DFT results

PBEsol on r2SCAN+rVV10 geometries run on freestanding polar orthorhombic (Pmn2_1) HfO2 (100) slab with 8 cation layers, reference cell for hkl: 3.4 × 5.1 × 3.8 Å, adsorbate loading per face: 3 H2O per 39 Å² (remark: not checked against measurements; sensitive to the arrangement of H) finished: unsigned vacuum potential jump ΔV_vac between opposite faces = 0.00 eV
PBEsol on r2SCAN+rVV10 geometries run on a free-standing (210) film of 8 cation layers cut from antipolar orthorhombic (Pbca) ZrO2, indexed on a 10.1 × 5.3 × 5.1 Å cell, with 6 H2O taken up on each face per 74 Å² cell (remark: not checked against measurements; sensitive to the arrangement of H) finished: unsigned vacuum potential jump ΔV_vac between opposite faces = 0.00 eV